Simulation summary

- freestanding Ga2O3 membrane with (001) faces and 8 cation layers, taken from the β polymorph (C2/m), hkl relative to a 12.2 Å × 3.0 Å × 5.8 Å cell, unpassivated: r2SCAN+rVV10 (remark: not checked against measurements) surface energy (mean of both faces) 1.87 J m⁻², energy relative to the bulk β (C2/m) phase 272.3 meV per cation, size of the vacuum-level shift from one face to the other 0.00 eV
- InAs (space group F-43m), slip by 1/2[1-10] on the (111) plane, shuffle set, free-electron concentration of 2×10²⁰ cm⁻³: DFT-r2SCAN (remark: not checked against measurements) γ_us (normal and lateral relaxation) 748 mJ/m², fractional slip displacement at the energy maximum, with lateral as well as normal relaxation 0.5
- a-In–Ga–Zn–O with cation ratio In:Ga:Zn = 5:1:3, O atom (bonded to 4 In; 3.15 Å from the defect) at an O vacancy holding two H (charge 0; as two H on metals; the missing O was bonded to 3 In and 1 Zn; nearest metals In at 2.0 Å, In at 2.5 Å, Zn at 2.5 Å, In at 2.7 Å and In at 2.8 Å): LAK on r2SCAN geometries (remark: such values missed their lab check; a learned potential made the glass; includes a lasting rearrangement of the glass) ¹⁷O quadrupole coupling C_Q (eQV_zz/h) 3.37 MHz
- amorphous SiO2 with 4.1 OH per nm², reaction O-H* + HfCp2Me2 → O-Hf(C5H5)2Me* + CH4 (HfCp2Me2 = bis(cyclopentadienyl)dimethylhafnium) at a full inhibitor layer of (dimethylamino)trimethylsilane (bound by SiMe3(NMe2) + H* → SiC3H9* + C2H7N; 2.8 per nm²), less one molecule per cell,, 1.45 nm² cell, gas at 10 Pa: transition-state theory on r2SCAN+rVV10 (remark: not checked against measurements; one patch of a glass that a learned potential made; the slab has a lower form; with estimated vibrations) Arrhenius E_a of the reaction from the adsorbed state at 250 °C 0.96 eV, log10 of the prefactor of the reaction from the adsorbed state in s⁻¹ at 250 °C 11.6, log10(k/s⁻¹) from the adsorbed state at 250 °C 2.3, log10 of the backward rate constant (s⁻¹) at 250 °C -8.1, base-10 logarithm of the reactive sticking coefficient, 250 °C -9.1
- ZnO with the flat-layer hexagonal structure, held unbuckled, epitaxially strained to the (0001) plane of the wurtzite phase at -3% biaxial strain: r2SCAN+rVV10 (remark: not checked against measurements) cell length a 3.129 Å, c-axis lattice constant 5.077 Å
- free-standing (001) slab of polar orthorhombic (Pca21) Hf0.5Zr0.5O2 with 4 cation layers, c-axis polarization, plane-by-plane Hf/Zr alternation, 1 extra F⁻ on the + surface and as many F in place of O on the − surface per 26 Å² cell: r2SCAN+rVV10 (remark: not checked against measurements) surface energy (mean of both faces, relative to the crystal and free HF and H2O at 0 K) 1.26 J m⁻², excess energy over the bulk monoclinic (P21/c) polymorph and free HF and H2O molecules at 0 K 557.5 meV per cation, bulk energy of the parent phase with respect to monoclinic P21/c bulk 39.3 meV per cation, vacuum level of the positively polarized surface relative to the negatively polarized surface -1.02 eV
- 4H-SiC (space group P63mc), B on Si's site next to Cl on C's site, 4H polytype, charge +2, Cs symmetry, atom: the defect's B, with 3 C as neighbours: DFT-r2SCAN largest principal self-force constant with all other atoms frozen 22.4 eV/Å², middle eigenvalue of the on-site force-constant matrix with all other atoms held fixed 21.6 eV/Å², smallest eigenvalue of the on-site force-constant matrix with all other atoms held fixed 13.8 eV/Å²
- the aqueous equilibrium [Fe(NH3)3(H2O)3]³⁺ ⇌ [Fe(NH3)3(OH)(H2O)2]²⁺ + H⁺: ωB97M-V/SMD//B3LYP-D4 with no outer waters and a literature proton hydration energy (remark: this method missed its lab check; the method's mean absolute error on like measurements is 4.1 log units) pK_a at 25 °C -5.2, standard Gibbs energy of reaction (Δ_rG°) at 25 °C -29.9 kJ mol⁻¹